First-principles data

Q: What does r2SCAN+rVV10 give for the reaction Al(N2H4)2* + 3 F* → Al vacancy + AlF3(N2H4)2(g) at a top Al atom (originally bonded to 6 F) on six-coordinate site of α-AlF$_{3}$(01-12) (surface area of 1.92 nm² per cell) (remark: not checked against measurements; a state may be metastable)?
A: The E$_{des}$(etch product) is 5.41 eV.